Crystal & System & Functional & Remark & Result \\
\hline
the gas-phase reaction AlMeCl2(OH2) → AlMeCl2 + H2O & - & ωB97M(2)//PBE0-D3(BJ) & this method missed its lab check & bond dissociation enthalpy at 298 K 96.5 kJ/mol \\
the gas-phase reaction AlMeCl2(thf) → AlMeCl2 + THF & thf: tetrahydrofuran & r2SCAN-D4//PBE0-D3(BJ) & this method missed its lab check & bond dissociation enthalpy at 298 K 132.0 kJ/mol \\
the gas-phase reaction SeEt2 → SeEt + Et & - & CCSD(T)//PBE0-D3(BJ) & - & bond dissociation enthalpy at 298 K 269.0 kJ/mol \\
the gas-phase reaction Ag(EtCp) → Ag + EtCp & - & r2SCAN-D4//PBE0-D3(BJ) & not checked against measurements & bond dissociation enthalpy at 298 K 136.0 kJ/mol \\
gas-phase reaction Ag(hfac)(PF3) → Ag(hfac) + PF3 & hfac: hexafluoroacetylacetonato & ωB97M-V//PBE0-D3(BJ) & not checked against measurements & bond dissociation enthalpy at 298 K 89.6 kJ/mol; Gibbs energy of reaction at 298 K and 1 bar 43 kJ/mol; Gibbs energy of reaction at 500 K and 1 bar 9 kJ/mol; Gibbs energy of reaction at 700 K and 1 bar -25 kJ/mol \\
the gas-phase reaction AlF3(OH2) → AlF3 + H2O & - & PBE0-D3(BJ) & this method missed its lab check & bond dissociation enthalpy at 298 K 122.5 kJ/mol; reaction entropy at 298 K and 1 bar 125 J/(mol K) \\
the gas-phase reaction Ru(EtCp)Me(CO)2 → RuMe(CO)2 + EtCp & - & PBE0-D3(BJ) & not checked against measurements & bond dissociation enthalpy at 298 K 400.8 kJ/mol; reaction entropy at 298 K and 1 bar 230 J/(mol K) \\
the gas-phase reaction Pb(OiPr)2 → Pb(OiPr) + OiPr & - & ωB97M-V//PBE0-D3(BJ) & not checked against measurements & bond dissociation enthalpy at 298 K 275.1 kJ/mol; Gibbs energy of reaction at 298 K and 1 bar 222 kJ/mol; Gibbs energy of reaction at 500 K and 1 bar 182 kJ/mol; Gibbs energy of reaction at 700 K and 1 bar 142 kJ/mol \\